Calculated properties

We ran r²SCAN on half-Heusler ZrPdPb and found that its electron effective mass is 0.56 m_0.
We ran r2SCAN+U+rVV10 on KBiVBr6 [P-31c] and found that its shortest V–Br bond length is 2.66 Å, its shortest Bi–Br bond length is 2.87 Å and its shortest K–Br bond length is 3.22 Å.
We ran r²SCAN on Mn₂AlSi [Pmmm] and found that its shear modulus of elasticity is 84.3 GPa, its Young's modulus is 203 GPa, its Poisson ratio (ν) is 0.21, its density is 5.28 g/cc, its bulk modulus −V(∂P/∂V) is 114 GPa and its universal anisotropy index A^U is 0.65.
When Rb₂(O₂)Br [C2/m] is calculated with r2SCAN+rVV10, the K/μ is 2.82, the P-wave velocity V_P is 2.91 km/s, the transverse speed of sound is 1.43 km/s, the mean acoustic wave velocity is 1.60 km/s, the θ_Debye is 157 K and the κ_ph,min is 0.35 W m-1 K-1.
We ran r²SCAN on LaNiAsO [P4/nmm] and found that its real permittivity ε′ at 633 nm is 6.0 and its imaginary part of the dielectric function at 633 nm is 6.1.
We ran r²SCAN on Mg₂Ga₁₃ [R-3m] and found that its interband part of Im ε(ω) at a photon energy of 3 eV is 18 and its interband part of Im ε(ω) at a photon energy of 5 eV is 3.2.
When RbHgAsCl₆ [P312] is calculated with HSE, the calculated E_gap is 3.8 eV.
We ran r2SCAN+rVV10 on Y₄BCl₅ [C2/m] and found that its abs. cross section per particle volume (small sphere in water, 400–700 nm) is 18 μm²/μm³ and its abs. cross section per particle volume (small sphere in water, 700–1350 nm) is 11 μm²/μm³.
When Zn(O₂)Cl₂ [P-1] is calculated with r2SCAN+rVV10, the in-plane electron effective mass is 9.5 m_0, the density-of-states mass of conduction electrons is 14 m_0, the CB effective density of states at 300 K is 1.3e+21 per cm³, the CB1–CB2 separation within the CBM spin channel is 0.02 eV, the hole mass is 25 m_0 and the in-plane effective mass of holes is 19 m_0.
When Rb₄CoSi₂O₇ [P-1] is calculated with r2SCAN+U, the shortest Si–O bond length is 1.60 Å, the shortest Co–O bond length is 2.00 Å and the shortest Rb–O bond length is 2.80 Å.
We ran r²SCAN on SrNbO₃ [Cmcm] and found that its real permittivity ε′ at 633 nm is 2.4 and its imaginary part of the dielectric function at 633 nm is 0.66.
We ran r2SCAN+rVV10 on RbAgGa2Cl8 [P-3] and found that its shortest Ga–Cl bond length is 2.18 Å, its shortest Ag–Cl bond length is 2.72 Å and its shortest Rb–Cl bond length is 3.63 Å.
When Sc2Hf2C3 [C2/m] is calculated with r²SCAN, the spectral reflectance R(λ) at 450 nm is 35 %, the spectral reflectance R(λ) at 550 nm is 40 %, the spectral reflectance R(λ) at 633 nm is 42 % and the spectral reflectance R(λ) at 650 nm is 42 %.
We ran r²SCAN on SrCmN₂ [R-3m] and found that its formation energy per atom is -1.1 eV per atom.
When TiTa₆W₅ [Immm] is calculated with r²SCAN, the DOS at the Fermi level is 0.80 per eV per atom.
When InVF₃ [Pm-3m] is calculated with HSE, the calculated E_gap is 2.3 eV.
When YRu2B2 [I4/mmm] is calculated with r²SCAN, the V_zz at the Y nucleus is -13.7 ×10²¹ V/m², the η of the EFG at Y is 0.00, the V_zz at the Ru nucleus is 15.3 ×10²¹ V/m², the η of the EFG at Ru is 0.00, the magnitude of the Ru quadrupole coupling constant is 170 MHz and the Ru NQR frequency ν_NQR (highest line) is 51.1 MHz.
We ran r2SCAN+rVV10 on In₂Hf₃Se₆ [C2/m] and found that its cell volume per atom is 26 A^3/atom.
We ran r²SCAN on NaSr₃Mg₈ [R3m] and found that its interband part of Im ε(ω) at a photon energy of 0.5 eV is 77, its interband part of Im ε(ω) at a photon energy of 0.75 eV is 52, its interband part of Im ε(ω) at a photon energy of 1 eV is 33, its interband part of Im ε(ω) at a photon energy of 1.25 eV is 24, its interband part of Im ε(ω) at a photon energy of 1.5 eV is 16 and its interband part of Im ε(ω) at a photon energy of 2 eV is 7.1.
When Hf₅Al [Cmmm] is calculated with r²SCAN, the V_zz at the Al nucleus is 0.83 ×10²¹ V/m², the η of the EFG at Al is 0.05, the magnitude of the Al quadrupole coupling constant is 2.94 MHz and the Al NQR frequency ν_NQR (highest line) is 0.882 MHz.
We ran r²SCAN on Ti2Ni2Pt [P4/mbm] and found that its magnitude of the Ni quadrupole coupling constant is 31.9 MHz and its Ni NQR frequency ν_NQR (highest line) is 16.0 MHz.
When RbAg2Cl3 [Immm] is calculated with r2SCAN+rVV10, the shortest Ag–Cl bond length is 2.57 Å and the shortest Rb–Cl bond length is 3.33 Å.
We ran r2SCAN+rVV10 on C₇H₈ClN₃O₄ [Cc] and found that its mean atoms-in-molecules (AIM) charge on C is 0.55 e, its mean atoms-in-molecules (AIM) charge on H is 0.29 e, its mean atoms-in-molecules (AIM) charge on O is -0.88 e, its mean atoms-in-molecules (AIM) charge on N is -0.79 e and its mean atoms-in-molecules (AIM) charge on Cl is -0.28 e.
When LaMgCu2Zn [I-4m2] is calculated with r²SCAN, the elastic constant C11 is 80.5 GPa, the elastic constant C12 is 61.0 GPa, the elastic constant C13 is 59.8 GPa, the elastic constant C33 is 100 GPa, the elastic constant C44 is 32.0 GPa and the elastic constant C66 is 21.5 GPa.
We ran r²SCAN on PbFCl-type LaSF and found that its hole effective mass m_h* in the (001) plane is 2.3 m_0 and its hole effective mass along the c axis is 0.81 m_0.
We ran r2SCAN+rVV10 on NaBaScCl₆ [P-31c] and found that its V_zz at the Na nucleus is 0.181 ×10²¹ V/m², its η of the EFG at Na is 0.00, its magnitude of the Na quadrupole coupling constant is 0.454 MHz, its Na NQR frequency ν_NQR (highest line) is 0.227 MHz, its V_zz at the Ba nucleus is -0.195 ×10²¹ V/m² and its η of the EFG at Ba is 0.00.
When CsNaPb₂Cl₆ [R3] is calculated with r2SCAN+rVV10, the effective mass of electrons in the (001) plane is 1.1 m_0 and the m_e* along c is 0.71 m_0.
When Pd₂MnGa [I4/mmm] is calculated with r²SCAN, the V_zz at the Pd nucleus is 1.15 ×10²¹ V/m², the η of the EFG at Pd is 0.81, the magnitude of the Pd quadrupole coupling constant is 18.4 MHz, the Pd NQR frequency ν_NQR (highest line) is 5.03 MHz, the V_zz at the Mn nucleus is 0.36 ×10²¹ V/m² and the η of the EFG at Mn is 0.03.
We ran r²SCAN on SrPtGe₂Si [I4mm] and found that its orbital-resolved DOS at E_F for Sr 4d (eV⁻¹ per Sr atom) is 0.18, its orbital-resolved DOS at E_F for Pt 5d (eV⁻¹ per Pt atom) is 0.22, its orbital-resolved DOS at E_F for Ge 4s (eV⁻¹ per Ge atom) is 0.048, its orbital-resolved DOS at E_F for Ge 4p (eV⁻¹ per Ge atom) is 0.31 and its orbital-resolved DOS at E_F for Si 3p (eV⁻¹ per Si atom) is 0.30.
When C15H8ClN2O3Re [C2/m] is calculated with r2SCAN+rVV10, the V_zz at the N nucleus is -5.23 ×10²¹ V/m², the η of the EFG at N is 0.03, the magnitude of the N quadrupole coupling constant is 2.59 MHz, the N NQR frequency ν_NQR (highest line) is 1.96 MHz, the V_zz at the Re nucleus is 11.0 ×10²¹ V/m² and the η of the EFG at Re is 0.18.
We ran r²SCAN on PdAsSe [P2₁3] (remark: metallic, and in good metals electrons carry most of the heat) and found that its κ_el at 300 K from the Wiedemann–Franz relation is 18 W m-1 K-1, its K/μ is 2.66, its P-wave velocity V_P is 4.58 km/s, its transverse speed of sound is 2.29 km/s, its mean acoustic wave velocity is 2.57 km/s, its θ_Debye is 285 K and its κ_ph,min is 0.71 W m-1 K-1.
When EuFe₂P₂ [I4/mmm] is calculated with r2SCAN+U, the θ_CW is -232 K. In experiments on it, the Curie-Weiss temperature is 39 K.